Computed values

Crystal; Space group; Theory; Remark; Result
ScTiO; P4/nmm; DFT (r2SCAN); -; "elongation of the equilibrium shape 1; flatness of the equilibrium shape 1.17; share of the equilibrium shape on its main form of face 46 %; mean surface energy of the equilibrium shape 1.38 J/m²; formation energy of a 5 nm particle -1.956 eV per atom"
Ba5Sc2NbO9Br2; No. 99; r²SCAN+rVV10; -; "elongation of the equilibrium shape 1; flatness of the equilibrium shape 3.57; share of the equilibrium shape on its main form of face 65 %; mean surface energy of the equilibrium shape 0.48 J/m²"
HfMo6S14I4Br2Cl6; No. 12; r²SCAN+D4; -; "elongation of the equilibrium shape 1.15; flatness of the equilibrium shape 2.3; share of the equilibrium shape on its main form of face 24 %; mean surface energy of the equilibrium shape 0.16 J/m²; formation energy of a 5 nm particle -0.825 eV per atom"
SrSF; No. 64; DFT (r2SCAN); -; "elongation of the equilibrium shape 1.01; flatness of the equilibrium shape 1.11; share of the equilibrium shape on its main form of face 63 %; mean surface energy of the equilibrium shape 0.56 J/m²; formation energy of a 5 nm particle -2.845 eV per atom; sphericity of the equilibrium shape 0.93"
Pd2GaSb; No. 14; DFT (r2SCAN); -; "elongation of the equilibrium shape 1.14; flatness of the equilibrium shape 1.18; share of the equilibrium shape on its main form of face 23 %; mean surface energy of the equilibrium shape 0.88 J/m²; formation energy of a 5 nm particle -0.384 eV per atom; sphericity of the equilibrium shape 0.94"
BaHfSi3O9; P321; DFT (r2SCAN); with most of the surface rearranged; "elongation of the equilibrium shape 1.65; flatness of the equilibrium shape 1; share of the equilibrium shape on its main form of face 64 %; mean surface energy of the equilibrium shape 0.86 J/m²; formation energy of a 5 nm particle -3.145 eV per atom; sphericity of the equilibrium shape 0.90"
Zr4MoC5; No. 166; DFT (r2SCAN); -; "elongation of the equilibrium shape 1; flatness of the equilibrium shape 1; share of the equilibrium shape on its main form of face 100 %; mean surface energy of the equilibrium shape 1.47 J/m²; formation energy of a 5 nm particle -0.614 eV per atom; sphericity of the equilibrium shape 0.81"
Hg3Bi4Sb2; No. 2; r²SCAN+rVV10; -; "elongation of the equilibrium shape 1.14; flatness of the equilibrium shape 1.06; share of the equilibrium shape on its main form of face 18 %; mean surface energy of the equilibrium shape 0.46 J/m²; formation energy of a 5 nm particle 0.162 eV per atom; sphericity of the equilibrium shape 0.94"
RbSc2Hf5N8; No. 194; DFT (r2SCAN); -; "elongation of the equilibrium shape 1; flatness of the equilibrium shape 7.05; share of the equilibrium shape on its main form of face 79 %; mean surface energy of the equilibrium shape 0.74 J/m²"
CsRbSiTe3; No. 14; r²SCAN+rVV10; -; "elongation of the equilibrium shape 1.1; flatness of the equilibrium shape 1.38; share of the equilibrium shape on its main form of face 36 %; mean surface energy of the equilibrium shape 0.20 J/m²; formation energy of a 5 nm particle -0.725 eV per atom; sphericity of the equilibrium shape 0.89"
YIrO4; P21/c; DFT (r2SCAN); -; "elongation of the equilibrium shape 1.08; flatness of the equilibrium shape 1.1; share of the equilibrium shape on its main form of face 22 %; mean surface energy of the equilibrium shape 1.27 J/m²; formation energy of a 5 nm particle -1.982 eV per atom; sphericity of the equilibrium shape 0.93"
Ba3GeO; No. 57; r²SCAN+rVV10; -; "elongation of the equilibrium shape 1.01; flatness of the equilibrium shape 1.03; mean surface energy of the equilibrium shape 0.63 J/m²; formation energy of a 5 nm particle -1.406 eV per atom; sphericity of the equilibrium shape 0.92"
MnGa4; Im-3m; DFT (r2SCAN); with most of the surface rearranged; "elongation of the equilibrium shape 1; flatness of the equilibrium shape 1; mean surface energy of the equilibrium shape 1.16 J/m²; formation energy of a 5 nm particle 0.017 eV per atom"
LuO(OH); No. 11; DFT (r2SCAN); -; "elongation of the equilibrium shape 1.19; flatness of the equilibrium shape 1.96; share of the equilibrium shape on its main form of face 37 %; mean surface energy of the equilibrium shape 0.64 J/m²; formation energy of a 5 nm particle -2.778 eV per atom; sphericity of the equilibrium shape 0.82"
Cu2HgSnTe3Se; Cm; r²SCAN+rVV10; -; "elongation of the equilibrium shape 1.02; flatness of the equilibrium shape 1.08; mean surface energy of the equilibrium shape 0.46 J/m²; formation energy of a 5 nm particle -0.094 eV per atom; sphericity of the equilibrium shape 0.96"
Y2Ru3Si3; No. 59; DFT (r2SCAN); -; "elongation of the equilibrium shape 1.01; flatness of the equilibrium shape 1.14; share of the equilibrium shape on its main form of face 38 %; mean surface energy of the equilibrium shape 1.68 J/m²; formation energy of a 5 nm particle -0.550 eV per atom; sphericity of the equilibrium shape 0.95"
ordered RbTe0.5S0.5; No. 160; r²SCAN+rVV10; with most of the surface rearranged; elongation of the equilibrium shape 1
Rb2LaPd5As2; No. 139; DFT (r2SCAN); -; "elongation of the equilibrium shape 1; flatness of the equilibrium shape 6.16; share of the equilibrium shape on its main form of face 76 %; mean surface energy of the equilibrium shape 0.27 J/m²; formation energy of a 5 nm particle -0.584 eV per atom"
CaSbS2F; No. 129; vdW-DF3-opt2; -; "elongation of the equilibrium shape 1; flatness of the equilibrium shape 1.89; share of the equilibrium shape on its main form of face 47 %; mean surface energy of the equilibrium shape 0.40 J/m²; formation energy of a 5 nm particle -1.776 eV per atom; sphericity of the equilibrium shape 0.84"
ordered Hg0.75Cd0.25Se; No. 31; r²SCAN+rVV10; -; "elongation of the equilibrium shape 1.41; flatness of the equilibrium shape 1.12; share of the equilibrium shape on its main form of face 38 %; mean surface energy of the equilibrium shape 0.32 J/m²; formation energy of a 5 nm particle -0.271 eV per atom; sphericity of the equilibrium shape 0.92"
La5Ni2PtGa2Si3BrF; No. 164; r²SCAN+rVV10; -; "elongation of the equilibrium shape 1; flatness of the equilibrium shape 10.13; share of the equilibrium shape on its main form of face 85 %; mean surface energy of the equilibrium shape 0.30 J/m²; sphericity of the equilibrium shape 0.44"
Na2Sr3NdCuZn4Si5; No. 186; r²SCAN+rVV10; -; "elongation of the equilibrium shape 1; flatness of the equilibrium shape 4.04; share of the equilibrium shape on its main form of face 68 %; mean surface energy of the equilibrium shape 0.54 J/m²; formation energy of a 5 nm particle -0.302 eV per atom; sphericity of the equilibrium shape 0.67"
KHf2Se4; No. 11; r²SCAN+rVV10; -; "elongation of the equilibrium shape 1.02; flatness of the equilibrium shape 1.44; share of the equilibrium shape on its main form of face 34 %; mean surface energy of the equilibrium shape 0.46 J/m²; formation energy of a 5 nm particle -1.469 eV per atom; sphericity of the equilibrium shape 0.87"
In19As14Te7; No. 157; r²SCAN+rVV10; -; "elongation of the equilibrium shape 1; flatness of the equilibrium shape 1.02; share of the equilibrium shape on its main form of face 41 %; mean surface energy of the equilibrium shape 0.60 J/m²; formation energy of a 5 nm particle -0.209 eV per atom; sphericity of the equilibrium shape 0.93"